Calculated properties

SiH3I on the Si-terminated (021) facet of TiSi2 in the C49 structure (axis convention a < c < b) | r2SCAN+rVV10//rev-vdW-DF2 (remark: the same calculation in rev-vdW-DF2 missed its lab check on binding energies; some starts fell apart, so it may be short-lived) | harmonic free energy of adsorption at 10 Pa (200 °C): 0.85 eV | harmonic free energy of adsorption at 10 Pa (300 °C): 1.09 eV | harmonic free energy of adsorption at 10 Pa (400 °C): 1.33 eV
Co_W in free-standing monolayer 2H-WS2 | HSE (remark: such sites, shapes and spins missed their lab check) | net spin moment (charge -1): 4 μB | distance from the Co atom to its nearest neighbour, S (charge -1): 2.42 Å | Bader charge of the Co atom (charge -1): 0.92 e | net spin moment (charge -2): 5 μB | distance from the Co atom to its nearest neighbour, S (charge -2): 2.41 Å | Bader charge of the Co atom (charge -2): 0.96 e
a-SiO2 (4.1 OH/nm²), band of the bend of OH bonded to Si (mixed with the Si-O stretch of OH bonded to Si; motion of the slab's own bonds; the higher in wavenumber of 2 such; one mode per cell) at the reacting site after the step O-H* + O-SiMe2(NMe2)* → (O)2SiMe2* + HNMe2 (earlier: SiMe2(NMe2)2 binds at O-H and loses NMe2 as HNMe2), cell area 1.5 nm² | r2SCAN+rVV10 (remark: such values missed their lab check in r2SCAN+rVV10; one small patch, and a learned potential made the glass; the product may have lower forms) | harmonic wavenumber: 1045 cm-1
Sr3Ag2 (R-3), at the r2SCAN equilibrium geometry | PBEsol + Boltzmann transport with a constant mean free path (remark: not checked against measurements) | transverse orbital magnetoresistance Δρ/ρ (averaged over three axes, with field times mean free path at 100 T nm): 6.6 % | transverse orbital magnetoresistance Δρ/ρ (averaged over three axes, with field times mean free path at 1000 T nm): 110 % | longitudinal orbital magnetoresistance Δρ/ρ (averaged over three axes, with field times mean free path at 100 T nm): 3.9 % | longitudinal orbital magnetoresistance Δρ/ρ (averaged over three axes, with field times mean free path at 1000 T nm): 48 %
amorphous In-Zn oxide (In:Zn = 1:2), O atom (bonded to 3 In and 1 Zn; 2.84 Å from the defect) at interstitial H (charge +1; as a hydroxyl; nearest metals Zn at 2.3 Å, Zn at 2.4 Å, In at 2.4 Å, Zn at 2.4 Å and In at 2.8 Å) | LAK on r2SCAN geometries (remark: such values missed their lab check; a learned potential made the glass) | quadrupole coupling C_Q of ¹⁷O: 2.38 MHz
reaction MoHCp2* → MoH(Cp)* + (Cp)* on Mo(111) | rev-vdW-DF2 (remark: the barrier may be too low, as DFT didn't follow the whole path; the barrier may be far too high, as the path may not begin at the reactant's lowest pose) | Mo-C distance in the transition state (breaking bond): 3.15 Å | magnitude of the transition state's imaginary frequency (rigid slab): 34 cm-1 | net Bader charge on the adsorbate in the transition state: -2.26 e | zero-point correction to the forward barrier: -0.22 eV
bare wurtzite ZnO(10-10), ordered monolayer of the phosphonic acid C7H9O3P (R-PO(OH)2 → RPO3H* + H*, R = benzyl, H* on a surface anion), Γ = 2.39 molecules nm⁻², 2/cell | BEEF-vdW on rev-vdW-DF2 geometries (remark: not checked against measurements; protons moved, so the layer isn't quite the equation's product) | reaction energy per molecule (from the uncoated surface and the gas, negative if favourable): -3.35 eV
Mo((CH3)3CN)(N(CH3)2)2 adsorbed on Si-terminated tetragonal MoSi2(112) | r2SCAN+rVV10//rev-vdW-DF2 (remark: the same calculation in rev-vdW-DF2 missed its lab check) | formation energy (against Mo(s), CH4(g), NH3(g) and H2(g)): 4.54 eV